Calculated properties

NaSbSe2 [#15]
functional: r2SCAN+rVV10
formation energy: -0.8 eV atom⁻¹

Pb4LuSb3O13 [#160]
functional: DFT-r2SCAN
⟨V_Bader⟩(Pb): 21.9 Å3
⟨V_Bader⟩(Lu): 11.7 Å3
⟨V_Bader⟩(Sb): 9.0 Å3
⟨V_Bader⟩(O): 13.7 Å3

LaMgPdAg [#160]
functional: DFT-r2SCAN
Mg NQCC (absolute value): 11.6 MHz
highest pure quadrupole resonance frequency of magnesium: 3.48 MHz
EFG tensor eigenvalue Vzz for Pd: 7.91 ×10²¹ V/m²
quadrupole asymmetry parameter for palladium: 0.00
Pd NQCC (absolute value): 126 MHz
highest pure quadrupole resonance frequency of palladium: 37.9 MHz

CH7N7O4 [#7]
functional: r2SCAN+rVV10
C 2p electron count per atom (filled states): 1.8
normalized first moment of the occupied C 2p projected density of states about the VBM: -6.34 eV
H 1s electron count per atom (filled states): 0.5
normalized first moment of the occupied H 1s projected density of states about the VBM: -7.56 eV
O 2p electron count per atom (filled states): 4.4
normalized first moment of the occupied O 2p projected density of states about the VBM: -3.64 eV

Li3MnTaO6 [C2]
functional: r2SCAN+U
electron effective mass along b: 2.4 m0
effective mass of electrons at an angle of 10° to [101]: 2.5 m0
effective mass of electrons at an angle of 10° to [10−1]: 6.0 m0

Sr2SnSe4 [#14]
functional: r2SCAN+rVV10
E above hull: 37 meV per atom
cohesion energy: 4.11 eV atom⁻¹
ρ_calc: 4.92 g/cc
formation energy with SOC: -1.515 eV atom⁻¹

Pd6AgBi2 [#12]
functional: DFT-r2SCAN
EFG tensor eigenvalue Vzz for Ag: -4.25 ×10²¹ V/m²
quadrupole asymmetry parameter for silver: 0.62
EFG tensor eigenvalue Vzz for Bi: -5.11 ×10²¹ V/m²
quadrupole asymmetry parameter for bismuth: 0.45
Bi NQCC (absolute value): 52.1 MHz
highest pure quadrupole resonance frequency of bismuth: 8.55 MHz

ScZn2Al [Amm2]
functional: DFT-r2SCAN
wavelength of the reflectance dip: 600 nm
reflectance at the dip minimum: 58 %

LiTlSnTe2 [#12]
functional: r2SCAN+rVV10
E(VB) − E(VB−1): 0.27 eV

RhInGa2 [#63]
functional: DFT-r2SCAN
Rh 4d electron count per atom (filled states): 8.4
EF-referenced center of mass of the occupied Rh 4d partial DOS: -2.92 eV
In 5s electron count per atom (filled states): 1.1
EF-referenced center of mass of the occupied In 5s partial DOS: -5.43 eV
In 5p electron count per atom (filled states): 1.7
EF-referenced center of mass of the occupied In 5p partial DOS: -4.29 eV

La2Co3Si [R-3m]
functional: DFT-r2SCAN
CIELAB lightness L*: 80
CIELAB red-green coordinate a*: -1
CIE b*: 4
C*ab: 4

VPt12Al3 [#123]
functional: DFT-r2SCAN
volume scaling exponent of the magnetic moment: 2.22
bulk modulus of elasticity: 250 GPa